Computed values

Within HSE06 on r2SCAN+rVV10 geometries, GaN (wurtzite), Mg content 8.33% and Hf content 8.33% of cation sites ((0001) film at -2% biaxial strain, one quasi-random Ga40Mg4Hf4N48 cell, uniform polarization reversal through the layered hexagonal structure) is found to have a computed energy gap (at the transition state) of 2.99 eV.
ZB Al<sub>0.75</sub>Sc<sub>0.25</sub>N containing 4.17% zinc and 4.17% zirconium (cation basis) (stress-free, one quasi-random Al32Sc12Zr2Zn2N48 cell) was studied in HSE06 on r2SCAN+rVV10 geometries (remark: this method missed its lab check), where its computed energy gap (counting any defect levels) equals 3.38 eV.
Hf<sub>0.5</sub>Zr<sub>0.5</sub>O<sub>2</sub> + 9.38 at.% Ga + 9.38 at.% P (cation basis), orthorhombic Pbca, antipolar (stress-free, one quasi-random Hf13Zr13Ga3P3O64 cell) was studied in LDA (remark: not checked against measurements), where its computed energy gap (counting any defect levels) equals 3.32 eV.
Within rev-vdW-DF2, a bilayer of GaSe-type Ga2SeTe (Te-Ga-Ga-Se from the bottom) on SnSe2 in AbC AbbA stacking (sites lettered from the bottom, anions in capitals, strained to a common lattice) (remark: not checked against measurements; rough, as the gap is nearly or fully closed; a negative gap means that bands overlap) is found to have a computed energy gap of 0.00 eV.
Hf<sub>0.5</sub>Zr<sub>0.5</sub>O<sub>2</sub> in the tetragonal P42/nmc phase with 12.5% yttrium and 6.25% molybdenum substitution on the cation sublattice (stress-free, one quasi-random Hf13Zr13Y4Mo2O64 cell) was studied in HSE06 (remark: not checked against measurements; the tetragonal cell is distorted, and is tetragonal only on average), where its computed energy gap (counting any defect levels) equals 3.83 eV.
Within LDA, AlN in the flat-layer P6_3/mmc-type hexagonal structure (planarity imposed), with Ca on 8.33% and Ti on 8.33% of cation sites (clamped to the wurtzite phase's (0001) plane at +1% biaxial strain, one quasi-random Al40Ca4Ti4N48 cell) (remark: the same calculation in HSE06 missed its lab check) is found to have a computed energy gap (counting any defect levels) of 0.96 eV.
Within HSE06 on r2SCAN+rVV10 geometries, tetragonal (P42/nmc) Hf0.5Zr0.5O2 with Se on 6.25% of the anion sites (stress-free, one quasi-random Hf16Zr16O60Se4 cell) (remark: not checked against measurements; the tetragonal cell is distorted, and is tetragonal only on average) is found to have a computed energy gap (counting any defect levels) of 2.86 eV.
the P21/c monoclinic phase of ZrO<sub>2</sub> with Mg dopants at 6.25% of cation sites and charge-neutralizing O vacancies at 3.12% of sites (clamped to the polar phase's (111) plane at +2% biaxial strain, in its own lowest orientation, one quasi-random Zr30Mg2O62 cell) was studied in HSE06 on r2SCAN+rVV10 geometries (remark: not checked against measurements), where its computed energy gap (counting any defect levels) equals 5.16 eV.
an antiparallel-stacked bilayer of ZnCl<sub>2</sub> in the CdI<sub>2</sub> structure on GaS, AbbA BaC configuration (sites lettered from the bottom, anions in capitals, strained to a common lattice) was studied in HSE06 on r2SCAN+rVV10 geometries (remark: not checked against measurements), where its computed energy gap equals 3.28 eV.
monolayer ZrSSe on monolayer SnSe<sub>2</sub>, Se-Zr-S from the bottom, in AbC BcA stacking (sites lettered from the bottom, anions in capitals, strained to a common lattice) was studied in r2SCAN+rVV10 (remark: not checked against measurements), where its computed energy gap equals 0.93 eV.
Within HSE06 on r2SCAN+rVV10 geometries, HfO<sub>2</sub> in the tetragonal P42/nmc structure with Tb replacing 12.5% of the cations, charge-balanced by vacancies on 3.12% of the O sites (stress-free, one quasi-random Hf28Tb4O62 cell) (remark: not checked against measurements; the tetragonal cell is distorted, and is tetragonal only on average; 4f levels left out) is found to have a computed energy gap (counting any defect levels) of 5.98 eV.
antipolar orthorhombic (Pbca) ZrO2 with La on 6.25% of the cation sites and compensating vacancies on 1.56% of the O sites (clamped to the polar phase's (001) plane at -3% biaxial strain, in its own lowest orientation, one quasi-random Zr30La2O63 cell) was studied in HSE06 on r2SCAN+rVV10 geometries (remark: not checked against measurements), where its computed energy gap (counting any defect levels) equals 5.04 eV.
Within HSE06 on r2SCAN+rVV10 geometries, ZnS in the flat-layer P6_3/mmc-type hexagonal structure (planarity imposed), 25% of cation sites occupied by Cd (stress-free, one quasi-random Zn36Cd12S48 cell) (remark: this method missed its lab check) is found to have a computed energy gap (counting any defect levels) of 2.50 eV.
polar orthorhombic (Pca21) Hf0.5Zr0.5O2 with Mg on 3.12% of the cation sites and Ta on 6.25% of the cation sites (stress-free, one quasi-random Zr15Hf14Ta2MgO64 cell) was studied in HSE06 (remark: not checked against measurements), where its computed energy gap (counting any defect levels) equals 5.34 eV.
ZrO<sub>2</sub> in the tetragonal P42/nmc structure with Ga replacing 6.25% of the cations, charge-balanced by vacancies on 1.56% of the O sites (clamped to the polar phase's (111) plane at -1% biaxial strain, in its own lowest orientation, one quasi-random Zr30Ga2O63 cell) was studied in PBEsol (remark: not checked against measurements), where its computed energy gap (counting any defect levels) equals 3.91 eV.
Na-doped zincblende ZnO (4.17% cation substitution) with charge-compensating vacancies on 2.08% of the O sites (stress-free, one quasi-random Zn46Na2O47 cell) was studied in HSE06 on r2SCAN+rVV10 geometries (remark: this method missed its lab check), where its computed energy gap (counting any defect levels) equals 2.33 eV.
Within LDA, HfO<sub>2</sub> + 3.12 at.% Ba + 6.25 at.% Ta (cation basis), orthorhombic Pbca, antipolar (stress-free, one quasi-random Hf29Ta2BaO64 cell) (remark: not checked against measurements) is found to have a computed energy gap (counting any defect levels) of 3.25 eV.
Within HSE06 on r2SCAN+rVV10 geometries, the polar o-phase of ZrO<sub>2</sub> (Pca2₁) ((011) film at +2% biaxial strain, uniform polarization reversal through the tetragonal structure) is found to have a computed energy gap (at the transition state) of 5.85 eV.
Within HSE06 on r2SCAN+rVV10 geometries, a periodic anatase TiO<sub>2</sub>/HfO<sub>2</sub> (100) heterostructure (2 and 1 cation planes in turn, stress-free, space group Imma) (remark: not checked against measurements; functionals give different space groups) is found to have a computed energy gap of 3.92 eV.
AlN (wurtzite), Ca content 25% and Sn content 25% of cation sites (stress-free, one quasi-random Al24Ca12Sn12N48 cell) was studied in HSE06 on r2SCAN+rVV10 geometries (remark: this method missed its lab check), where its computed energy gap (counting any defect levels) equals 1.47 eV.
HfO<sub>2</sub> (polar orthorhombic, No. 29) doped with Sr and Ta on 6.25% and 12.5% of the cation sites respectively (stress-free, one quasi-random Hf26Ta4Sr2O64 cell, uniform polarization reversal through the tetragonal structure) was studied in HSE06 on r2SCAN+rVV10 geometries, where its computed energy gap (at the transition state) equals 5.24 eV.
Within DD-PBE0 on r2SCAN+rVV10 geometries, a perovskite (BaZrO<sub>3</sub>)_8 cell with 1 O missing and Sc occupying 2 of the Zr positions (lowest arrangement found, stress-free, space group P4/mmm) (remark: not checked against measurements; its symmetry isn't settled) is found to have a computed energy gap of 4.63 eV.
Within PBEsol, perovskite BaTiO3 with 6 Sr for Ba and 6 Zr for Ti in 8 formula units (one quasi-random cell, stress-free, space group Cc) (remark: not checked against measurements) is found to have a computed energy gap of 2.95 eV.
scandium and molybdenum co-doped o-HfO<sub>2</sub> (Pbcn), dopant contents 6.25% Sc and 3.12% Mo of cation sites (stress-free, one quasi-random Hf29Sc2MoO64 cell) was studied in HSE06 on r2SCAN+rVV10 geometries (remark: not checked against measurements), where its computed energy gap (counting any defect levels) equals 3.63 eV.
Within LDA, tetragonal (P42/nmc) Hf0.5Zr0.5O2 with Sr on 6.25% of the cation sites and Ta on 12.5% of the cation sites (stress-free, one quasi-random Hf13Zr13Ta4Sr2O64 cell) (remark: not checked against measurements; the tetragonal cell is distorted, and is tetragonal only on average) is found to have a computed energy gap (counting any defect levels) of 3.45 eV.
TiO<sub>2</sub> (anatase, 16 f.u.) with Nd on 1 of the Ti sites and 1 H in interstitial positions (lowest arrangement found, stress-free, space group Pm) was studied in PBEsol (remark: not checked against measurements; 4f levels left out), where its computed energy gap equals 2.09 eV.
ZrO<sub>2</sub> + 3.12 at.% Mg + 3.12 at.% Mo (cation basis), orthorhombic Pbca, antipolar (stress-free, one quasi-random Zr30MgMoO64 cell) was studied in PBEsol (remark: not checked against measurements), where its computed energy gap (counting any defect levels) equals 1.95 eV.
tetragonal (P42/nmc) Hf0.5Zr0.5O2 with Tb on 18.8% of the cation sites and compensating vacancies on 4.69% of the O sites (stress-free, one quasi-random Hf13Zr13Tb6O61 cell) was studied in LDA (remark: not checked against measurements; the tetragonal cell is distorted, and is tetragonal only on average; nearer to cubic than to tetragonal; 4f levels left out), where its computed energy gap (counting any defect levels) equals 3.89 eV.
Within HSE06 on r2SCAN+rVV10 geometries, Hf-substituted perovskite SrZrO<sub>3</sub> (4 Hf on Zr sites per 8 formula units) (one quasi-random cell, stress-free, space group P-1) (remark: not checked against measurements) is found to have a computed energy gap of 5.55 eV.
wurtzite-type Al<sub>0.75</sub>Sc<sub>0.25</sub>N with charge-balanced vacancy concentrations of 2.08% on the cation sublattice and 2.08% on the N sublattice (stress-free, one quasi-random Al35Sc12N47 cell, lowest unconstrained path found for polarization reversal in 48 formula units) was studied in HSE06 on r2SCAN+rVV10 geometries, where its computed energy gap (at the transition state) equals 2.80 eV.
Within HSE06 on r2SCAN+rVV10 geometries, non-centrosymmetric orthorhombic Pca21 Hf<sub>0.5</sub>Zr<sub>0.5</sub>O<sub>2</sub> with S on 1.56% of the anion positions (stress-free, one quasi-random Hf16Zr16O63S cell, lowest unconstrained path found for polarization reversal in 32 formula units) is found to have a computed energy gap (at the transition state) of 4.67 eV.
a (111) superlattice of perovskite BaTiO3 and BaZrO3 (2 and 2 cation planes in turn, stress-free, space group Cm) was studied in DD-PBE0 on r2SCAN+rVV10 geometries (remark: not checked against measurements), where its computed energy gap equals 3.92 eV.